Calculated properties

Mo₃Ti₂HfC₆ [R3m, no. 160] by r2SCAN => volume 10.5 Å³ per atom